Computed values

tungsten trifluoride (WF3) (space group R-3c) by r2SCAN+U => maximum local moment m_max 1.51 μ_B, magnetization 0.00 T, energy gain of the FM state over the most stable alternative spin configuration -12.5 meV per magnetic atom
NaFeS2 (space group I-42d) by r2SCAN => maximum local moment m_max 3.42 μ_B, magnetization 0.00 T, energy gain of the FM state over the most stable alternative spin configuration -503 meV per magnetic atom